Relaxed structures from a DFT study of a free-standing (110) film of 4 cation layers cut from rutile (P42/mnm) TiO2; 2×1 cell, with 4 HF taken up on each face per 38 Å² cell

They can include metastable forms, forms that only their symmetry keeps from distorting, and reference structures, such as a clean host or a free molecule. Many lattices were held, and may come from another functional. Learned potentials proposed many of the starting structures, and made any amorphous part.

A film (8 F, 8 H, 32 O and 16 Ti atoms), relaxed in r2SCAN+rVV10:
64
Lattice="5.9013 0 0 0 6.4826 0 0 0 31.4" pbc="T T F"
F 0.781 1.348 6.983
H 2.358 1.931 7.058
H 3.898 1.738 7.215
O 3.2 2.406 7.24
H 0.548 0.77 7.713
H 3.083 2.851 8.476
F 2.954 0.005 8.818
F 5.901 6.459 8.845
F 0.002 3.203 9.499
O 2.974 3.205 9.521
Ti 2.957 6.456 10.598
O 1.478 1.248 10.735
O 4.44 1.248 10.749
O 1.482 5.18 10.738
O 4.439 5.182 10.748
Ti 0.004 6.456 10.698
Ti 1.531 3.218 10.776
Ti 4.413 3.219 10.847
O 0.02 3.212 12.016
O 2.952 3.223 12.021
O 0.011 6.459 12.714
O 2.957 6.46 12.713
Ti 1.501 6.457 13.925
Ti 4.417 6.458 13.925
O 1.488 1.95 13.997
O 4.432 1.951 13.99
Ti 0.013 3.217 14.044
O 1.485 4.486 13.996
O 4.433 4.485 13.989
Ti 2.96 3.216 14.11
O 0.006 6.462 15.249
O 2.962 6.457 15.255
O 0.007 3.219 15.978
O 2.962 3.22 15.983
Ti 0.01 6.46 17.116
O 1.485 1.243 17.239
O 4.434 1.243 17.246
O 1.481 5.195 17.239
O 4.44 5.196 17.246
Ti 2.958 6.458 17.191
Ti 1.48 3.218 17.314
Ti 4.446 3.217 17.309
O 0.011 3.213 18.523
O 2.959 3.229 18.513
O 0.018 6.465 19.223
O 2.95 6.458 19.222
Ti 4.455 6.459 20.384
O 1.502 1.942 20.485
O 4.423 1.945 20.482
O 1.48 4.499 20.485
O 4.442 4.497 20.489
Ti 1.45 6.456 20.451
Ti 0.009 3.214 20.598
Ti 2.957 3.217 20.592
F 2.971 6.447 21.736
O 0.002 6.476 21.721
F 0.028 3.172 22.396
F 2.95 3.273 22.393
H 5.758 0.01 22.744
H 3.693 4.12 23.885
H 5.133 3.668 23.996
F 5.423 6.43 24.105
H 4.981 5.494 24.269
O 4.493 4.265 24.417

A film (8 F, 8 H, 32 O and 16 Ti atoms), relaxed in r2SCAN+rVV10:
64
Lattice="5.9013 0 0 0 6.4826 0 0 0 31.5" pbc="T T F"
F 0.708 1.373 7.002
H 2.281 1.969 7.081
H 3.818 1.746 7.213
O 3.133 2.426 7.26
H 0.493 0.791 7.735
H 3.049 2.859 8.509
F 2.947 0.011 8.848
F 5.896 6.457 8.873
F 5.9 3.201 9.535
O 2.964 3.203 9.556
Ti 2.956 6.453 10.627
Ti 0.004 6.457 10.724
O 1.469 1.246 10.771
O 4.434 1.246 10.781
Ti 1.526 3.218 10.819
O 1.475 5.179 10.77
O 4.431 5.181 10.776
Ti 4.408 3.218 10.877
O 0.01 3.211 12.052
O 2.949 3.221 12.056
O 0.003 6.455 12.746
O 2.951 6.457 12.747
O 1.48 1.947 14.031
O 4.426 1.947 14.027
O 1.478 4.483 14.031
O 4.426 4.483 14.027
Ti 1.494 6.456 13.956
Ti 4.414 6.456 13.956
Ti 0.009 3.217 14.08
Ti 2.957 3.213 14.154
O 0 6.456 15.285
O 2.953 6.456 15.289
O 0.001 3.217 16.015
O 2.952 3.217 16.019
Ti 2.948 6.457 17.215
Ti 5.899 6.457 17.152
O 1.474 1.239 17.277
O 4.428 1.24 17.279
Ti 1.456 3.215 17.348
O 1.475 5.193 17.28
O 4.427 5.193 17.281
Ti 4.434 3.215 17.358
O 0 3.213 18.557
O 2.95 3.218 18.554
O 0.002 6.458 19.262
O 2.952 6.467 19.263
Ti 1.453 6.455 20.449
O 1.483 1.945 20.535
O 4.417 1.943 20.532
O 1.476 4.5 20.527
O 4.425 4.502 20.519
Ti 4.453 6.452 20.452
Ti 2.95 3.213 20.612
Ti 0 3.222 20.684
O 0.003 6.464 21.762
F 2.953 6.47 21.782
F 2.955 3.246 22.428
F 5.873 3.197 22.451
H 0.023 0.263 22.742
H 3.561 2.351 23.728
F 0.02 0.688 24.125
H 5.013 1.15 24.277
O 3.795 1.73 24.447
H 3.065 1.104 24.498
